crystal	symmetry	system	method	result
La₂SeO₆	C2/c	-	DFT-PBEsol	formation energy -2.4 eV/atom
ordered Zr₀.₅Ti₀.₅Si (010) surface	Pmn2₁	13.5 Å thick film	PET-MAD-S 1.6 (machine-learned potential)	surface energy 2.6 J/m2